Simulation summary

Task: estimate the PET-OMat-S (machine-learned potential) result for MnZn3SeTe3 (space group Amm2, #38) (at a pressure of 1 GPa).
Answer: atomic volume 27.9 Å3/atom

Q: What does r2SCAN+rVV10 give for 2H-PbI2?
A: The computed minimum direct band gap is 2.586 eV.
In the lab, it shows a band gap of 2.6 eV (300 K).

Task: estimate the GLLB-SC result for hexagonal InGaO3 ((11-20) biaxial strain, ε∥ = -4.5%, ε⊥ = 0).
Answer: CBM effective mass 0.30 m₀

Q: What does PBE give for SnGe3Si2N8 (space group Pm, #6) (remark: doubtful)?
A: The ΔHf is -0.19 eV atom⁻¹.